Computed values

Within SevenNet-0 (machine-learned potential), ordered Mg0.6Zn0.4Se0.4Te0.6 [Imm2] (remark: without LO-TO splitting) is found to have a highest zone-center phonon frequency of 283 cm⁻¹.

KNa2VO4 [I-42m] was studied in PBEsol, where its formation energy equals -2.22 eV per atom.

Within LDA, TaS2 [R-3m] (-2.4% biaxial strain in the (0001) plane) is found to have a density of states within about 0.2 eV of the Fermi level of 0.428 states/eV per atom, a mean Fermi velocity of 5.934 10⁵ m/s, an energy relative to the unstrained cell of 15.15 meV/atom and a mean in-plane stress, positive in tension of -5.564 GPa.

Within r²SCAN, LaNiPdAs2 [I-4m2] ((110) biaxial strain, ε = +0.5%) is found to have a density of states within about 0.2 eV of the Fermi level of 0.374 states/eV per atom, an energy relative to the unstrained cell of 0.429 meV/atom and a mean in-plane stress, positive in tension of 0.707 GPa.

Pd2LiCd5 [Cmmm] was studied in HSE06 (remark: doubtful: it relaxed to a cell whose proportions differ from the given one's by over 8%), where its density of states within about 0.2 eV of the Fermi level equals 0.257 states/eV per atom.

ordered YScSe0.5S1.5 [Pm] was studied in MACE-MPA-0 (machine-learned potential), where its bulk modulus equals 82 GPa.

Within r2SCAN+D3(BJ)-ATM, Rb2NaAgTiSe4 [C222] (pressurized to 4 GPa) (remark: without LO-TO splitting) is found to have a highest zone-center phonon frequency of 358 cm⁻¹.

BeZnGe2As4 [I-4] (-1% uniaxial strain along [110]) was studied in SevenNet-l3i5+D3(BJ) (machine-learned potential), where its lowest optical phonon at the zone centre (negative if imaginary) equals 70.50 cm⁻¹.

Within PET-OMat-S (machine-learned potential), ScAgAl [Amm2] is found to have a formation energy of -0.39 eV per atom.

Within PBEsol on HSE06 bands with spin–orbit coupling, rhombohedral aluminum carbide [R-3m] ((10-10) biaxial strain, ε = -2%) is found to have an electron mobility at 300 K (mean over directions) of 190.7 cm²/(V s), an electron mobility at 300 K (in the strained plane, on average) of 120.9 cm²/(V s), an electron mobility at 300 K (normal to the strained plane) of 330.1 cm²/(V s), a hole mobility at 300 K (mean over directions) of 57.88 cm²/(V s), a hole mobility at 300 K (in the strained plane, on average) of 78.79 cm²/(V s) and a hole mobility at 300 K (normal to the strained plane) of 16.04 cm²/(V s).

RbBaAs [F-43m] was studied in PET-OMAD-S (machine-learned potential), where its longitudinal speed of sound in a polycrystal equals 2.575 km/s, its transverse speed of sound in a polycrystal equals 1.435 km/s and its elastic Debye temperature equals 138.4 K.

La2AlSi2 [Immm] was studied in HISS, where its elastic Debye temperature equals 383.1 K.

Within r²SCAN, ordered Mg0.5Zn0.5O [R-3m] ([0001], [11-20] shear strain component = +3.6%) is found to have a mean distance to the nearest neighbour of 2.084 Å, a shortest distance from Zn to its first shell of neighbours of 2.096 Å and a longest distance from Zn to its first shell of neighbours of 2.187 Å.

ordered Lu2In0.5Ga0.5N3 [P2/m] was studied in rSCAN (remark: doubtful: it includes the strain energy of another functional's geometry), where its formation energy equals -1.37 eV per atom.

Sr4Ti3O10 [I4/mmm] (+1.6% biaxial strain in the (110) plane) was studied in MACE-MPA-0 (machine-learned potential), where its energy relative to the unstrained cell equals 5.853 meV/atom and its mean in-plane stress, positive in tension equals 4.381 GPa.

BaMgZnGa2 [I-4m2] (+2% [110] uniaxial strain) was studied in MS-B86bl, where its density of states within about 0.2 eV of the Fermi level equals 0.437 states/eV per atom.

Within r²SCAN, ScAlN2 [I41/amd] (+1.5% biaxial strain in the (001) plane) is found to have a calculated smallest direct gap of 1.435 eV.

CuNi4AlP [P4/mmm] was studied in PBEsol+DMFT, where its largest lasting moment of a d shell in the paramagnet equals 0.047 μB, its largest instantaneous moment of a d shell equals 0.979 μB and its mass enhancement of the quasiparticles equals 1.243.

Within r²SCAN, Ba2OBrI [C2/m] is found to have a volume of 39.1 Å³ per atom.

Within PBEsol+DMFT, TiTa2Mo [Immm] is found to have a calculated band gap of 0.00 eV.

Within r²SCAN, HgAt [F-43m] is found to have a density of 6.899 g/cm³, a mean distance to the nearest neighbour of 3.178 Å, a lattice constant a of 7.339 Å and a mean distance from the Hg site to its 4 nearest neighbours of 3.178 Å.

V2Rh3 [Immm] (pressurized to 16 GPa) was studied in vdW-DF-cx, where its density of states within about 0.2 eV of the Fermi level equals 1.014 states/eV per atom.

CaMnSe2O8 [C2/m] was studied in CHGNet 0.3.0 (machine-learned potential), where its shear modulus (Hill average) equals 18.33 GPa, its Young's modulus (Hill average) equals 47.60 GPa, its Poisson's ratio (Hill average) equals 0.298, its longitudinal speed of sound in a polycrystal equals 4.241 km/s, its transverse speed of sound in a polycrystal equals 2.274 km/s and its elastic Debye temperature equals 307.5 K.

MgY3C [Pm-3m] (+3% [110] uniaxial strain) was studied in PBEsol, where its volume equals 24.3 Å³ per atom.